We ran r²SCAN+U on CuMgMn3O8 (C2/m) and found that its Bader partial charge averaged over Cu sites is 1.35 e, its Bader partial charge averaged over Mg sites is 1.77 e, its Bader partial charge averaged over Mn sites is 1.94 e and its Bader partial charge averaged over O sites is -1.12 e.